PBEsol+D3 predicts that Mg6Te5S [No. 6] (remark: doubtful: it includes the strain energy of another functional's geometry) has a MgS–MgTe mixing energy (R3m endmembers as reference) of 21.01 meV per atom. vdW-DF-cx gives ordered MgTe0.5S0.5 [No. 6] a MgS–MgTe mixing energy (R3m endmembers as reference) of 30.60 meV per atom.